{"formula": "Bi4Sb2STe8", "sg": "C2/m", "xc": "r2SCAN+rVV10", "average volume per atom [Å^3/atom]": 33}
{"formula": "half-Heusler LuPdBi", "sg": "F-43m", "xc": "r²SCAN", "theoretical E_g [eV]": 0.0}
{"formula": "TiSi7C8", "sg": "P3m1", "xc": "GGA-PBE", "theoretical E_g [eV]": 1.0}
{"formula": "Bi4SeTe5", "case": "atomically thin sheet, uniaxial strain of +1.2% in the sheet plane, transverse to the shortest primitive vector", "xc": "HSE06@PBE", "theoretical direct gap E_g,dir [eV]": 1.697}
{"formula": "Sc2InGaO6", "sg": "R3", "case": "+1.5% biaxial strain in the (0001) plane", "xc": "GGA-PBE", "energy difference ΔE with respect to the unstrained lattice [meV atom⁻¹]": 5.292, "⟨σ_∥⟩ (tension positive) [GPa]": 4.910}
{"formula": "MoZrS4", "sg": "P2/m", "xc": "rev-vdW-DF2", "average of the 3 shortest interatomic distances from the S site [Å]": 2.495}
{"formula": "Sb2Se2Te", "sg": "R-3m", "case": "+1% biaxial strain in the (0001) plane", "xc": "HSE06@PBE", "theoretical direct gap E_g,dir [eV]": 0.427}
{"formula": "In4AuNi7", "sg": "P-6m2", "xc": "GGA-PBEsol", "cell length a [Å]": 4.325, "c-axis lattice parameter [Å]": 10.52, "volumetric mass density [g/cc]": 10.40, "average nearest-neighbor distance [Å]": 2.517, "smallest first-neighbour distance of nickel [Å]": 2.497, "largest Ni–ligand distance in the first coordination shell [Å]": 2.873}
{"formula": "SnGeSi2O8", "sg": "C2", "xc": "PW91", "average volume per atom [Å^3/atom]": 15}
{"formula": "GaPbCu6", "sg": "Pmm2", "xc": "GGA-PBEsol", "DOS within ~0.2 eV of E_F [states/eV per atom]": 0.292}
{"formula": "NbTaTiN3", "sg": "I4mm", "xc": "SevenNet-l3i5 (machine-learned potential)", "remark": "without LO-TO splitting", "highest-frequency Γ mode without LO–TO splitting [1/cm]": 534}
{"formula": "SnGeO4", "sg": "Pmn21", "xc": "GGA-PBEsol", "cell length a [Å]": 3.066, "b [Å]": 9.233, "c-axis lattice parameter [Å]": 4.575, "volumetric mass density [g/cc]": 6.548, "average nearest-neighbor distance [Å]": 1.941, "smallest first-neighbour distance of tin [Å]": 2.028}